{"formula": "individual Ir ad-atom on Ir(111) whose topmost layer has one in four atoms replaced by Mo", "xc": "transition-state theory on r²SCAN+rVV10", "remark": "not checked against measurements; the added element's arrangement is assumed", "rate per path of hopping in the easiest direction (25 °C) [s⁻¹]": 0.046, "rate per path of hopping in the easiest direction (100 °C) [s⁻¹]": 27, "rate per path of hopping in the easiest direction (250 °C) [s⁻¹]": 38000, "rate per path of hopping in the easiest direction (400 °C) [s⁻¹]": 2.1e+06}
{"formula": "Co monomer on bare GaAs(110)", "xc": "transition-state theory on PBEsol with r²SCAN+rVV10's prefactor", "remark": "the same calculation in r2SCAN+rVV10 missed its lab check on barriers; it lies within the top layers, so is no ordinary adatom; assumes that the spin changes freely along the path", "rate per path of hopping in the easiest direction (25 °C) [s⁻¹]": 17, "rate per path of hopping in the easiest direction (100 °C) [s⁻¹]": 3100, "rate per path of hopping in the easiest direction (250 °C) [s⁻¹]": 1.2e+06, "rate per path of hopping in the easiest direction (400 °C) [s⁻¹]": 3.3e+07}
{"formula": "isolated gold adatom on TiN(111) with NH groups filling all nitrogen sites of the next growth layer", "xc": "transition-state theory on rev-vdW-DF2 with r²SCAN+rVV10's prefactor", "remark": "the same calculation in r2SCAN+rVV10 missed its lab check on barriers; an idealized termination; only a scale, as the barrier is under 3 kT", "rate per path of hopping in the easiest direction (25 °C) [s⁻¹]": 2.4e+11, "rate per path of hopping in the easiest direction (100 °C) [s⁻¹]": 2.9e+11, "rate per path of hopping in the easiest direction (250 °C) [s⁻¹]": 3.5e+11, "rate per path of hopping in the easiest direction (400 °C) [s⁻¹]": 3.9e+11}
{"formula": "single adsorbed ruthenium atom on (0001)-oriented titanium strained 1.5% in biaxial tension", "xc": "transition-state theory on RPBE with PBEsol's prefactor", "remark": "not checked against measurements", "rate per path of hopping in the easiest direction (25 °C) [s⁻¹]": 1.3e+08, "rate per path of hopping in the easiest direction (100 °C) [s⁻¹]": 9.6e+08, "rate per path of hopping in the easiest direction (250 °C) [s⁻¹]": 9e+09, "rate per path of hopping in the easiest direction (400 °C) [s⁻¹]": 3.1e+10}
{"formula": "platinum adatom on nickel (111)", "xc": "transition-state theory on RPBE", "remark": "the same calculation in r2SCAN+rVV10 missed its lab check on barriers; only a scale, as the barrier is under 3 kT", "rate per path of hopping in the easiest direction (100 °C) [s⁻¹]": 1.1e+11, "rate per path of hopping in the easiest direction (250 °C) [s⁻¹]": 2.3e+11, "rate per path of hopping in the easiest direction (400 °C) [s⁻¹]": 3.5e+11}
{"formula": "W monomer on bare MgO(100)", "xc": "transition-state theory on HSE06//r²SCAN+rVV10 with r²SCAN+rVV10's prefactor", "remark": "the same calculation in r2SCAN+rVV10 missed its lab check on barriers; assumes that the spin changes freely along the path", "rate per path of hopping in the easiest direction (25 °C) [s⁻¹]": 0.058, "rate per path of hopping in the easiest direction (100 °C) [s⁻¹]": 36, "rate per path of hopping in the easiest direction (250 °C) [s⁻¹]": 54000, "rate per path of hopping in the easiest direction (400 °C) [s⁻¹]": 3.1e+06}
{"formula": "single Cu adatom on monolayer MoS2 under 3% of biaxial tension", "xc": "transition-state theory on HSE06//r²SCAN+rVV10 with r²SCAN+rVV10's prefactor", "remark": "the same calculation in r2SCAN+rVV10 missed its lab check on barriers; the program warned about an electronic state; may depend on the cell and k-mesh", "rate per path of hopping in the easiest direction (25 °C) [s⁻¹]": 2.3e+06, "rate per path of hopping in the easiest direction (100 °C) [s⁻¹]": 4e+07, "rate per path of hopping in the easiest direction (250 °C) [s⁻¹]": 1.1e+09, "rate per path of hopping in the easiest direction (400 °C) [s⁻¹]": 6.6e+09}
{"formula": "individual Rh ad-atom on Rh(111) whose topmost layer has one in four atoms replaced by Pt", "xc": "transition-state theory on PBEsol", "remark": "not checked against measurements; functionals disagree on its spin; the added element's arrangement is assumed", "rate per path of hopping in the easiest direction (25 °C) [s⁻¹]": 3.4e+08, "rate per path of hopping in the easiest direction (100 °C) [s⁻¹]": 2e+09, "rate per path of hopping in the easiest direction (250 °C) [s⁻¹]": 1.4e+10, "rate per path of hopping in the easiest direction (400 °C) [s⁻¹]": 4.2e+10}
{"formula": "single Cu adatom on the Co_0.75Cr_0.25 top layer of Co(0001)", "xc": "transition-state theory on r²SCAN+rVV10 with RPBE's prefactor", "remark": "not checked against measurements; the added element's arrangement is assumed", "rate per path of hopping in the easiest direction (25 °C) [s⁻¹]": 14000, "rate per path of hopping in the easiest direction (100 °C) [s⁻¹]": 610000, "rate per path of hopping in the easiest direction (250 °C) [s⁻¹]": 4.5e+07, "rate per path of hopping in the easiest direction (400 °C) [s⁻¹]": 4.9e+08}
{"formula": "one W atom adsorbed on Mo(110) containing 25 at.% W in the topmost layer", "xc": "transition-state theory on RPBE with r²SCAN+rVV10's prefactor", "remark": "not checked against measurements; the added element's arrangement is assumed", "rate per path of hopping in the easiest direction (25 °C) [s⁻¹]": 0.28, "rate per path of hopping in the easiest direction (100 °C) [s⁻¹]": 100, "rate per path of hopping in the easiest direction (250 °C) [s⁻¹]": 83000, "rate per path of hopping in the easiest direction (400 °C) [s⁻¹]": 3.4e+06}
{"formula": "individual Cu ad-atom on Cu(100) whose topmost layer has one in four atoms replaced by Ga", "xc": "transition-state theory on PBEsol with r²SCAN+rVV10's prefactor", "remark": "not checked against measurements; the added element's arrangement is assumed", "rate per path of hopping in the easiest direction (25 °C) [s⁻¹]": 320, "rate per path of hopping in the easiest direction (100 °C) [s⁻¹]": 34000, "rate per path of hopping in the easiest direction (250 °C) [s⁻¹]": 6.8e+06, "rate per path of hopping in the easiest direction (400 °C) [s⁻¹]": 1.3e+08}
{"formula": "a single Ir adatom on one layer of pseudomorphic Ir on Ru(0001)", "xc": "transition-state theory on RPBE with r²SCAN+rVV10's prefactor", "remark": "not checked against measurements; the added element's arrangement is assumed", "rate per path of hopping in the easiest direction (25 °C) [s⁻¹]": 2.5e+06, "rate per path of hopping in the easiest direction (100 °C) [s⁻¹]": 4e+07, "rate per path of hopping in the easiest direction (250 °C) [s⁻¹]": 9.4e+08, "rate per path of hopping in the easiest direction (400 °C) [s⁻¹]": 5.4e+09}